Computed values

[r2SCAN+rVV10 shifted to the HSE06 gap] Pb2InPuBr8 (P2/m): refractive index in the long-wavelength limit = 2.03, ion-clamped dielectric constant = 4.10, refractive index at 589 nm = 2.11, birefringence Δn at long wavelengths = 0.049, birefringence at 589 nm = 0.056, direct absorption onset at α = 1 μm⁻¹ = 2.41 eV
[r2SCAN+rVV10 shifted to the HSE06 gap] C4H5DyN2O7S (P21/c): refractive index in the long-wavelength limit = 1.72, ion-clamped dielectric constant = 2.94, refractive index at 589 nm = 1.74, birefringence Δn at long wavelengths = 0.191, birefringence at 589 nm = 0.213, reciprocal dispersive power = 37
[r2SCAN shifted to the HSE06 gap] Ba3Sb2O6 (P-1): refractive index in the long-wavelength limit = 1.97, ion-clamped dielectric constant = 3.87, refractive index at 589 nm = 2.03, birefringence Δn at long wavelengths = 0.060, birefringence at 589 nm = 0.077, reciprocal dispersive power = 21
[r2SCAN+rVV10 shifted to the HSE06 gap] RbKSiSeS2 (C2/m): refractive index in the long-wavelength limit = 1.95, ion-clamped dielectric constant = 3.79, refractive index at 589 nm = 2.00, birefringence Δn at long wavelengths = 0.133, birefringence at 589 nm = 0.159, reciprocal dispersive power = 22
[r2SCAN shifted to the HSE06 gap] LaSb3O9 (Cmcm): refractive index in the long-wavelength limit = 1.92, ion-clamped dielectric constant = 3.67, refractive index at 589 nm = 1.95, birefringence Δn at long wavelengths = 0.079, birefringence at 589 nm = 0.080, reciprocal dispersive power = 37
[r2SCAN+rVV10 shifted to the HSE06 gap] BaAgP (P213): refractive index in the long-wavelength limit = 3.24, ion-clamped dielectric constant = 10.5, refractive index at 589 nm = 3.37, direct absorption onset at α = 1 μm⁻¹ = 1.75 eV, calculated offset of the absorption onset above the band gap = 0.29 eV, direct absorption onset at α = 10 μm⁻¹ = 1.79 eV
[r2SCAN+U+rVV10 shifted to the HSE06 gap] CsKFeBr4 (P-1): refractive index in the long-wavelength limit = 1.74, ion-clamped dielectric constant = 3.02, refractive index at 589 nm = 1.77, birefringence Δn at long wavelengths = 0.021, birefringence at 589 nm = 0.023, reciprocal dispersive power = 30
[r2SCAN shifted to the HSE06 gap with spin–orbit coupling] BiRh(SeO3)3 (P212121): refractive index in the long-wavelength limit = 2.07, ion-clamped dielectric constant = 4.30, refractive index at 589 nm = 2.14, birefringence Δn at long wavelengths = 0.046, birefringence at 589 nm = 0.051, reciprocal dispersive power = 21
[r2SCAN shifted to the HSE06 gap] BaSr3Pu2N6 (C2/m): refractive index in the long-wavelength limit = 2.69, ion-clamped dielectric constant = 7.22, refractive index at 589 nm = 2.83, birefringence Δn at long wavelengths = 0.549, birefringence at 589 nm = 0.873, direct absorption onset at α = 1 μm⁻¹ = 1.55 eV
[r2SCAN shifted to the HSE06 gap] TaRuAs (F-43m): refractive index in the long-wavelength limit = 4.08, ion-clamped dielectric constant = 16.7, refractive index at 589 nm = 4.87, direct absorption onset at α = 1 μm⁻¹ = 1.94 eV, calculated offset of the absorption onset above the band gap = 0.61 eV, direct absorption onset at α = 10 μm⁻¹ = 2.64 eV
[r2SCAN shifted to the HSE06 gap] copper(I) sulfate (Cu2SO4) (C2/c): refractive index in the long-wavelength limit = 1.79, ion-clamped dielectric constant = 3.22, refractive index at 589 nm = 1.83, birefringence Δn at long wavelengths = 0.054, birefringence at 589 nm = 0.069, reciprocal dispersive power = 28
[r2SCAN+rVV10 shifted to the HSE06 gap] RbAuSiS3 (C2/m): refractive index in the long-wavelength limit = 2.13, ion-clamped dielectric constant = 4.54, refractive index at 589 nm = 2.22, birefringence Δn at long wavelengths = 0.251, birefringence at 589 nm = 0.289, reciprocal dispersive power = 16
[r2SCAN shifted to the HSE06 gap] Rb2NaAlH6 (Fm-3m): refractive index in the long-wavelength limit = 1.76, ion-clamped dielectric constant = 3.09, refractive index at 589 nm = 1.80, reciprocal dispersive power = 26, direct absorption onset at α = 1 μm⁻¹ = 4.90 eV, calculated offset of the absorption onset above the band gap = 1.59 eV
[r2SCAN+U shifted to the HSE06 gap] CrMoSiO6 (P42nm): refractive index in the long-wavelength limit = 2.39, ion-clamped dielectric constant = 5.69, refractive index at 589 nm = 2.57, birefringence Δn at long wavelengths = 0.105, birefringence at 589 nm = 0.064, direct absorption onset at α = 1 μm⁻¹ = 2.42 eV
[r2SCAN+rVV10 shifted to the HSE06 gap] C12H16AgClN4O6 (P-421c): refractive index in the long-wavelength limit = 1.59, ion-clamped dielectric constant = 2.53, refractive index at 589 nm = 1.61, birefringence Δn at long wavelengths = 0.060, birefringence at 589 nm = 0.064, reciprocal dispersive power = 55
[r2SCAN shifted to the HSE06 gap] TmYO2(OH)2 (Pm): refractive index in the long-wavelength limit = 1.83, ion-clamped dielectric constant = 3.33, refractive index at 589 nm = 1.85, birefringence Δn at long wavelengths = 0.048, birefringence at 589 nm = 0.049, reciprocal dispersive power = 53
[r2SCAN+rVV10 shifted to the HSE06 gap] FrPH2 (Pmmn): refractive index in the long-wavelength limit = 1.82, ion-clamped dielectric constant = 3.31, refractive index at 589 nm = 1.91, birefringence Δn at long wavelengths = 0.114, birefringence at 589 nm = 0.195, direct absorption onset at α = 1 μm⁻¹ = 2.62 eV
[r2SCAN shifted to the HSE06 gap] LiCa2InGe2 (Pnma): refractive index in the long-wavelength limit = 4.25, ion-clamped dielectric constant = 18.1, refractive index at 589 nm = 5.20, birefringence Δn at long wavelengths = 0.384, birefringence at 589 nm = 0.973, direct absorption onset at α = 1 μm⁻¹ = 0.74 eV
[r2SCAN+U+rVV10 shifted to the HSE06 gap] Tl2HgVCl6 (I4/m): refractive index in the long-wavelength limit = 2.08, ion-clamped dielectric constant = 4.33, refractive index at 589 nm = 2.31, birefringence Δn at long wavelengths = 0.083, birefringence at 589 nm = 0.331, direct absorption onset at α = 1 μm⁻¹ = 2.08 eV
[r2SCAN shifted to the HSE06 gap] TlIrTeO6 (Imma): refractive index in the long-wavelength limit = 2.81, ion-clamped dielectric constant = 7.91, refractive index at 589 nm = 2.82, birefringence Δn at long wavelengths = 0.900, birefringence at 589 nm = 1.431, direct absorption onset at α = 1 μm⁻¹ = 1.51 eV
[r2SCAN+rVV10 shifted to the HSE06 gap] C16H16N2O2 (P-1): refractive index in the long-wavelength limit = 1.83, ion-clamped dielectric constant = 3.34, refractive index at 589 nm = 1.90, birefringence Δn at long wavelengths = 0.543, birefringence at 589 nm = 0.665, reciprocal dispersive power = 13
[r2SCAN shifted to the HSE06 gap] SrAgScF6 (P-31c): refractive index in the long-wavelength limit = 1.49, ion-clamped dielectric constant = 2.22, refractive index at 589 nm = 1.50, birefringence Δn at long wavelengths = 0.016, birefringence at 589 nm = 0.017, reciprocal dispersive power = 74
[r2SCAN shifted to the HSE06 gap with spin–orbit coupling] K2CdPb (Cmcm): refractive index in the long-wavelength limit = 3.81, ion-clamped dielectric constant = 14.5, refractive index at 589 nm = 3.12, birefringence Δn at long wavelengths = 0.933, birefringence at 589 nm = 1.301, direct absorption onset at α = 1 μm⁻¹ = 0.54 eV
[r2SCAN shifted to the HSE06 gap] CeIrH4 (C2/c): refractive index in the long-wavelength limit = 2.70, ion-clamped dielectric constant = 7.29, refractive index at 589 nm = 2.89, birefringence Δn at long wavelengths = 0.227, birefringence at 589 nm = 0.305, direct absorption onset at α = 1 μm⁻¹ = 2.30 eV